Simulation summary

LiNi2GaO4 in #65 by r²SCAN+U → D_calc 5.95 g/cc
ordered Sb2Se1.5S1.5 in #26 by AMSET (on r²SCAN's bands) (remark: without piezoelectric scattering) → electron mobility in the cell 35.6 cm2/V·s, hole drift mobility in the PV cell 5.7 cm2/V·s